DD-PBE0 on HSE06 geometries predicts that the Hᵢ-V(O) complex in m-HfO₂ (charge -2, spin 1/2, on the O site with 4 Hf at a mean 2.20 Å, about C1 symmetry, nucleus: Hf with 7 O at 2.05 to 2.33 Å and 1 H at 2.49 Å, 5.67 Å from the atom with the most spin) has a Voronoi spin population of the atom of 0.001 electrons.
harmonic transition-state theory on r2SCAN+rVV10//rev-vdW-DF2 gives breakdown of Ir(CH₂CHCH)(CO)₃ already adsorbed on iridium (111) into Ir(CO)₃* and CH₂CHCH* (remark: the same calculation in rev-vdW-DF2 missed its lab check on barriers) a lg(k_fwd/s⁻¹) at 200 °C of 13.0, a lg(k_fwd/s⁻¹) at 300 °C of 13.1, a lg(k_fwd/s⁻¹) at 400 °C of 13.1 and a common logarithm of the rate constant of the back reaction in s⁻¹ per site, at 300 °C and unit coverages of 7.2.
RPBE//rev-vdW-DF2 predicts that the reaction Ta(N(CH3)2)3* → Ta(N(CH3)2)2* + N(CH3)2* on N-terminated ε-TaN(10-11) has an activation barrier relative to the adsorbed reactant of 0.50 eV.
r2SCAN+rVV10 predicts that a tetragonal P42/nmc HfO₂ supercell with substitutional Ce clustered on adjacent positions making up 12.5% of the cation sublattice (stress-free, Hf28Ce4O64 cell) (remark: the tetragonal cell is distorted, and is tetragonal only on average) has a mass per unit volume of 10.021 g/cm^3.